Calculated properties

reaction Ru(cod)(CO)3* → Ru(CO)3* + cod* on Ru(0001) precovered with 10.1 H per nm², 1.59 nm² cell, cod: 1,5-cyclooctadiene by RPBE//rev-vdW-DF2 (remark: a bond is so stretched that an adsorbate may be little more than its pieces; a ligand is bound by another atom than usual; the search may have missed a lower arrangement of the layer; only an estimate, as no saddle converged) → activation energy from the adsorbed reactant 2.32 eV
H2O2* → OOH* + H* on Ir(111) with 2.5 Me-amd per nm², 1.61 nm² cell, Me-amd: N,N'-dimethylacetamidinate by rev-vdW-DF2 (remark: this method missed its lab check on clean surfaces' barriers) → activation energy from the adsorbed reactant 0.42 eV
the reaction MoI4* → MoI3* + I* on Si-terminated tetragonal MoSi2(112) precovered with 7.3 H per nm², 1.24 nm² cell by rev-vdW-DF2 (remark: this method missed its lab check on clean surfaces' barriers; the surface itself rearranges; the layer rearranges into a higher form than its reference, and a lower one may exist; it may split as it lands) → activation energy from the adsorbed reactant 0.15 eV
MoF6* → MoF5* + F* on Mo(110) precovered with 14.3 Al/nm², cell cross-section 1.12 nm^2 by rev-vdW-DF2 (remark: this method missed its lab check on clean surfaces' barriers; an adsorbed state may be short-lived; the saddle is mainly another motion than the bond's breaking) → activation energy from the adsorbed reactant 0.18 eV
reaction Ru(EtCp)2* → Ru(cyclo[C(CHCH3)CHCHCHCH])(EtCp)* + H* on Al-terminated RuAl(100) precovered with 1.2 (EtCp) per nm², cell cross-section 1.61 nm^2 by RPBE//rev-vdW-DF2 (remark: the layer rearranges into a higher form than its reference, and a lower one may exist; the search may have missed a lower arrangement of the layer; the reactant is unbound in this method, so this means little) → activation energy from the adsorbed reactant 1.87 eV
decomposition of surface-bound CH into carbon and H adatoms on Rh(100) by RPBE//rev-vdW-DF2 → activation energy from the adsorbed reactant 0.73 eV
the reaction Al(N(CH3)2)3I* → Al(N(CH3)2)3* + I* on Al/Cu-terminated η2-CuAl(001) (axes b < c < a) by optB88-vdW//rev-vdW-DF2 (remark: the same calculation in rev-vdW-DF2 missed its lab check) → activation energy from the adsorbed reactant 0.90 eV
the reaction CH2CCHCCH2* → CH2CCHCCH* + H* on Ni/Si-terminated NiSi(010) (axes b < a < c) by r2SCAN+rVV10//rev-vdW-DF2 (remark: the same calculation in rev-vdW-DF2 missed its lab check; the barrier may be too low, as DFT didn't follow the whole path) → activation energy from the adsorbed reactant 1.29 eV
decomposition of adsorbed CH3N(CH3)CH2CHN(CH3)CH3 to adsorbed CH3N(CH3)CH2CH and adsorbed N(CH3)2 on Co/Si-terminated CoSi2(110) by rev-vdW-DF2 (remark: this method missed its lab check) → activation energy from the adsorbed reactant 0.93 eV
the reaction Hf(NH2)Br2* → Hf(NH)Br2* + H* on Hf/N-terminated HfN(100) by RPBE//rev-vdW-DF2 (remark: the barrier may be too low, as DFT didn't follow the whole path) → activation energy from the adsorbed reactant 0.68 eV
elementary step CHCHCCHC* → CHCHCCH* + C* on NiAl(100) with Al termination by optB88-vdW//rev-vdW-DF2 (remark: the same calculation in rev-vdW-DF2 missed its lab check) → activation energy from the adsorbed reactant 1.19 eV
loss of the acetylacetonate ligand from Al(acac)(CH3)* giving Al(CH3)* + acac* on Pt(111), acac: acetylacetonate by optB88-vdW//rev-vdW-DF2 (remark: the same calculation in rev-vdW-DF2 missed its lab check; DFT didn't follow the whole path) → activation energy from the adsorbed reactant 1.51 eV